crystal & space group & system & theory & remark & result \\
\hline
monoclinic TiNbSi$_4$ & No. 12 & biaxial ε$_∥$ = +3%, (001) plane & DFT (LDA) & - & density of states within about 0.4 eV of the Fermi level 0.458 states/eV per atom \\
orthorhombic Cr$_6$FeCo$_5$ & No. 71 & - & SCAN+rVV10 & - & density of states within about 0.4 eV of the Fermi level 0.824 states/eV per atom; spin polarisation near the Fermi level 74.85 %; largest spin moment on one atom 1.738 μB \\
cubic AuAgSn$_4$ & No. 227 & - & BEEF-vdW & - & density of states within about 0.4 eV of the Fermi level 0.479 states/eV per atom \\
trigonal ordered SnS$_{1.2}$Te$_{0.8}$ & No. 156 & - & TASK & - & density of states within about 0.4 eV of the Fermi level 0.180 states/eV per atom \\
La3CeCu2O8 & Amm2 & at 4 GPa & DFT-PBEsol & doubtful: the average over energy may be far from the value at the Fermi level itself, and can even change the other way & density of states within about 0.4 eV of the Fermi level 0.776 states/eV per atom \\
HfZrTi2Nb4Ge4 & Amm2 & - & vdW-DF2 & - & density of states within about 0.4 eV of the Fermi level 0.572 states/eV per atom \\
orthorhombic Fe$_2$Pt$_3$Al & No. 65 & NSP calculation & MS0 & - & density of states within about 0.4 eV of the Fermi level 0.929 states/eV per atom \\
tetragonal MgAg$_4$P$_2$ & No. 136 & - & DFT-PBEsol & doubtful & density of states within about 0.4 eV of the Fermi level 0.142 states/eV per atom \\
tetragonal TiFeN & No. 129 & parallel spins & DFT-PBEsol & - & density of states within about 0.4 eV of the Fermi level 0.657 states/eV per atom; spin polarisation near the Fermi level 4.60 %; largest spin moment on one atom 2.028 μB \\
triclinic C$_9$H$_7$Sb$_3$ & No. 2 & - & BEEF-vdW & - & density of states within about 0.4 eV of the Fermi level 0.115 states/eV per atom \\
hexagonal Sc$_3$GeN$_2$ & No. 194 & under 6 GPa pressure & DFT-PBEsol & - & density of states within about 0.4 eV of the Fermi level 0.194 states/eV per atom \\
rhombohedral manganese silicon nitride & No. 166 & - & DFT (r2SCAN) & not the ground state & density of states within about 0.4 eV of the Fermi level 0.227 states/eV per atom; largest spin moment on one atom 2.863 μB \\
hexagonal SrV$_2$Al$_9$ & No. 191 & - & DFT-PBEsol & - & density of states within about 0.4 eV of the Fermi level 0.518 states/eV per atom \\
Ti2VCN2 & I4mm & at 8 GPa & DFT (r2SCAN) & - & density of states within about 0.4 eV of the Fermi level 0.459 states/eV per atom \\
LiZrPdTl & P-43m & - & DFT (LDA) & - & density of states within about 0.4 eV of the Fermi level 0.345 states/eV per atom \\
C6H14AgN4O12 & P-1 & - & rVV10 & doubtful: the average over energy may be far from the value at the Fermi level itself, and can even change the other way & density of states within about 0.4 eV of the Fermi level 0.105 states/eV per atom \\
monoclinic Sn$_2$GeO$_3$ & No. 15 & - & DFT (r2SCAN) & - & density of states within about 0.4 eV of the Fermi level 0.168 states/eV per atom \\
CoPtNi3Al5 & I4/mmm & - & DFT (r2SCAN) & - & density of states within about 0.4 eV of the Fermi level 0.356 states/eV per atom; spin polarisation near the Fermi level -11.24 %; largest spin moment on one atom 1.254 μB; energy relative to the P4mm order with 18% unlike pairs -8.840 meV/atom \\
tetragonal ZnMoF$_6$ & No. 123 & ordered P4/mmm structure with 67% unlike-atom pairs & DFT-PBEsol & - & density of states within about 0.4 eV of the Fermi level 0.344 states/eV per atom; spin polarisation near the Fermi level 95.41 %; largest spin moment on one atom 1.666 μB; energy relative to the Fm-3m order 29.88 meV/atom \\
PdAuAl2 & P4/mmm & - & WC & - & density of states within about 0.4 eV of the Fermi level 0.245 states/eV per atom \\
orthorhombic TaW$_3$Se$_8$ & No. 44 & - & rev-vdW-DF2 & - & density of states within about 0.4 eV of the Fermi level 0.308 states/eV per atom \\
trigonal AlBNP & No. 156 & - & HLE17 & - & density of states within about 0.4 eV of the Fermi level 0.134 states/eV per atom \\
trigonal RbLiAgF$_6$ & No. 163 & - & DFT (LDA) & doubtful: the average over energy may be far from the value at the Fermi level itself, and can even change the other way & density of states within about 0.4 eV of the Fermi level 0.604 states/eV per atom \\
TaNb5C3Te6 & Cm & on the lattice of TaNb5C3Se6 & rVV10 & - & density of states within about 0.4 eV of the Fermi level 0.337 states/eV per atom; Poisson's ratio (Hill average) 0.301 \\